Simulation summary

With r²SCAN, we obtain for Y₂Ni₂Ir₂P₃ [I4̄m2] a mean Bader basin volume V_Bader of Y of 14.0 Å^3, a mean Bader basin volume V_Bader of Ni of 15.3 Å^3, a mean Bader basin volume V_Bader of Ir of 17.4 Å^3 and a mean Bader basin volume V_Bader of P of 16.2 Å^3.
With r²SCAN, we obtain for NdRuAsO [P4/nmm] a mean Bader basin volume V_Bader of Nd of 17.6 Å^3, a mean Bader basin volume V_Bader of Ru of 18.1 Å^3, a mean Bader basin volume V_Bader of As of 21.2 Å^3 and a mean Bader basin volume V_Bader of O of 13.3 Å^3.
With r²SCAN, we obtain for Ti4Nb3Al9 [P4/mmm] a mean Bader basin volume V_Bader of Ti of 11.8 Å^3, a mean Bader basin volume V_Bader of Nb of 20.1 Å^3 and a mean Bader basin volume V_Bader of Al of 16.8 Å^3.
With r²SCAN, we obtain for K₂NbOF₅ [I4] a mean Bader basin volume V_Bader of K of 20.3 Å^3, a mean Bader basin volume V_Bader of Nb of 8.8 Å^3, a mean Bader basin volume V_Bader of O of 19.2 Å^3 and a mean Bader basin volume V_Bader of F of 16.9 Å^3.
Calculations on Ni₂GeSe₄ [Pnma] with r²SCAN yield a mean Bader basin volume V_Bader of Ni of 11.8 Å^3, a mean Bader basin volume V_Bader of Ge of 15.6 Å^3 and a mean Bader basin volume V_Bader of Se of 25.8 Å^3.
Calculations on YHfGe [I4/mmm] with r²SCAN yield a mean Bader basin volume V_Bader of Y of 17.8 Å^3, a mean Bader basin volume V_Bader of Hf of 19.1 Å^3 and a mean Bader basin volume V_Bader of Ge of 31.5 Å^3.
With r²SCAN, we obtain for Li2SrTa2O7 [I4/mmm] a mean Bader basin volume V_Bader of Li of 3.2 Å^3, a mean Bader basin volume V_Bader of Sr of 15.5 Å^3, a mean Bader basin volume V_Bader of Ta of 8.9 Å^3 and a mean Bader basin volume V_Bader of O of 14.6 Å^3.
Calculations on Ba2RhP [Amm2] with r2SCAN+rVV10 yield a mean Bader basin volume V_Bader of Ba of 28.6 Å^3, a mean Bader basin volume V_Bader of Rh of 28.1 Å^3 and a mean Bader basin volume V_Bader of P of 27.9 Å^3.
Calculations on Lu₂Cu(SO₄)₂(TeO₃)₂ [P1̄] with r2SCAN+U yield a mean Bader basin volume V_Bader of Lu of 11.8 Å^3, a mean Bader basin volume V_Bader of Cu of 9.0 Å^3, a mean Bader basin volume V_Bader of Te of 19.9 Å^3, a mean Bader basin volume V_Bader of S of 3.5 Å^3 and a mean Bader basin volume V_Bader of O of 15.3 Å^3.
Calculations on SrPuCl6 [R-3] with r2SCAN+U yield a mean Bader basin volume V_Bader of Sr of 19.5 Å^3, a mean Bader basin volume V_Bader of Pu of 18.0 Å^3 and a mean Bader basin volume V_Bader of Cl of 34.8 Å^3.
With r2SCAN+rVV10, we obtain for C₁₀H₁₀AgF₆N₄PS [P2₁2₁2] a mean Bader basin volume V_Bader of Ag of 21.3 Å^3, a mean Bader basin volume V_Bader of C of 8.9 Å^3, a mean Bader basin volume V_Bader of P of 2.1 Å^3, a mean Bader basin volume V_Bader of N of 14.1 Å^3, a mean Bader basin volume V_Bader of H of 5.8 Å^3 and a mean Bader basin volume V_Bader of S of 26.1 Å^3.
Calculations on RbLiCuBr₄ [P1̄] with r2SCAN+U+rVV10 yield a mean Bader basin volume V_Bader of Rb of 29.1 Å^3, a mean Bader basin volume V_Bader of Li of 3.9 Å^3, a mean Bader basin volume V_Bader of Cu of 13.8 Å^3 and a mean Bader basin volume V_Bader of Br of 38.7 Å^3.
With r2SCAN+rVV10, we obtain for C14H15ClO2 [P21] a mean Bader basin volume V_Bader of C of 9.0 Å^3, a mean Bader basin volume V_Bader of H of 6.2 Å^3, a mean Bader basin volume V_Bader of O of 17.1 Å^3 and a mean Bader basin volume V_Bader of Cl of 29.5 Å^3.
Calculations on La₄CoPt [C2/c] with r²SCAN yield a mean Bader basin volume V_Bader of La of 28.0 Å^3, a mean Bader basin volume V_Bader of Co of 28.8 Å^3 and a mean Bader basin volume V_Bader of Pt of 38.1 Å^3.
Calculations on niobium trisulphide-I with r2SCAN+rVV10 yield a mean Bader basin volume V_Bader of Nb of 12.2 Å^3 and a mean Bader basin volume V_Bader of S of 21.6 Å^3.
Calculations on Tl2BaNb2O7 [C2/m] with r2SCAN+rVV10 yield a mean Bader basin volume V_Bader of Tl of 26.2 Å^3, a mean Bader basin volume V_Bader of Ba of 20.4 Å^3, a mean Bader basin volume V_Bader of Nb of 9.1 Å^3 and a mean Bader basin volume V_Bader of O of 13.1 Å^3.
Calculations on Sr10In2N3 [C2/m] with r2SCAN+rVV10 yield a mean Bader basin volume V_Bader of Sr of 24.8 Å^3, a mean Bader basin volume V_Bader of In of 71.4 Å^3 and a mean Bader basin volume V_Bader of N of 23.0 Å^3.
With r²SCAN, we obtain for Cu3Al [Pmmn] a mean Bader basin volume V_Bader of Cu of 13.7 Å^3 and a mean Bader basin volume V_Bader of Al of 7.1 Å^3.
Calculations on Ba₂As [I4/mmm] with r2SCAN+rVV10 yield a mean Bader basin volume V_Bader of Ba of 32.6 Å^3 and a mean Bader basin volume V_Bader of As of 46.0 Å^3.
Calculations on C₂H₄N₄O₂S₂ [P2₁/c] with r2SCAN+rVV10 yield a mean Bader basin volume V_Bader of C of 7.9 Å^3, a mean Bader basin volume V_Bader of H of 2.8 Å^3, a mean Bader basin volume V_Bader of O of 18.1 Å^3, a mean Bader basin volume V_Bader of N of 15.6 Å^3 and a mean Bader basin volume V_Bader of S of 15.1 Å^3.
With r²SCAN, we obtain for Fe₂Pd₆Ga [C2/m] a mean Bader basin volume V_Bader of Fe of 10.7 Å^3, a mean Bader basin volume V_Bader of Pd of 15.9 Å^3 and a mean Bader basin volume V_Bader of Ga of 12.4 Å^3.
With r²SCAN, we obtain for ScZr2Pd9 [P4/mmm] a mean Bader basin volume V_Bader of Sc of 10.0 Å^3, a mean Bader basin volume V_Bader of Zr of 12.4 Å^3 and a mean Bader basin volume V_Bader of Pd of 17.3 Å^3.
Calculations on C₁₀H₇ClO [Pna2₁] with r2SCAN+rVV10 yield a mean Bader basin volume V_Bader of C of 10.3 Å^3, a mean Bader basin volume V_Bader of H of 5.8 Å^3, a mean Bader basin volume V_Bader of O of 15.9 Å^3 and a mean Bader basin volume V_Bader of Cl of 31.0 Å^3.
Calculations on Y₂CoRh [P4/mmm] with r²SCAN yield a mean Bader basin volume V_Bader of Y of 15.2 Å^3, a mean Bader basin volume V_Bader of Co of 22.8 Å^3 and a mean Bader basin volume V_Bader of Rh of 25.8 Å^3.
Calculations on KMnTiCl₆ [C2/c] with r2SCAN+U+rVV10 yield a mean Bader basin volume V_Bader of K of 21.6 Å^3, a mean Bader basin volume V_Bader of Mn of 11.2 Å^3, a mean Bader basin volume V_Bader of Ti of 9.5 Å^3 and a mean Bader basin volume V_Bader of Cl of 32.4 Å^3.
With r²SCAN, we obtain for La3Cu2Sn2 [Immm] a mean Bader basin volume V_Bader of La of 26.0 Å^3, a mean Bader basin volume V_Bader of Cu of 21.3 Å^3 and a mean Bader basin volume V_Bader of Sn of 36.4 Å^3.
With r²SCAN, we obtain for Sr4Sb6O19 [I23] a mean Bader basin volume V_Bader of Sr of 18.2 Å^3, a mean Bader basin volume V_Bader of Sb of 8.8 Å^3 and a mean Bader basin volume V_Bader of O of 15.0 Å^3.
Calculations on Sr₃CaN₂ [C2/m] with r2SCAN+rVV10 yield a mean Bader basin volume V_Bader of Sr of 32.0 Å^3, a mean Bader basin volume V_Bader of Ca of 26.7 Å^3 and a mean Bader basin volume V_Bader of N of 22.5 Å^3.
Calculations on C₁₄H₁₂FNO₂ [Pc] with r2SCAN+rVV10 yield a mean Bader basin volume V_Bader of C of 10.1 Å^3, a mean Bader basin volume V_Bader of H of 5.9 Å^3, a mean Bader basin volume V_Bader of O of 15.8 Å^3, a mean Bader basin volume V_Bader of N of 15.7 Å^3 and a mean Bader basin volume V_Bader of F of 15.9 Å^3.
Calculations on YbAgAuSi2 [I-4m2] with r²SCAN yield a mean Bader basin volume V_Bader of Yb of 16.2 Å^3, a mean Bader basin volume V_Bader of Ag of 18.4 Å^3, a mean Bader basin volume V_Bader of Au of 22.8 Å^3 and a mean Bader basin volume V_Bader of Si of 17.4 Å^3.
With r2SCAN+rVV10, we obtain for RbTl₅Br₆ [C2/m] a mean Bader basin volume V_Bader of Rb of 28.5 Å^3, a mean Bader basin volume V_Bader of Tl of 33.3 Å^3 and a mean Bader basin volume V_Bader of Br of 40.6 Å^3.
With r²SCAN, we obtain for Ti₄Ge₃Si [P2₁/m] a mean Bader basin volume V_Bader of Ti of 11.0 Å^3, a mean Bader basin volume V_Bader of Ge of 20.5 Å^3 and a mean Bader basin volume V_Bader of Si of 19.6 Å^3.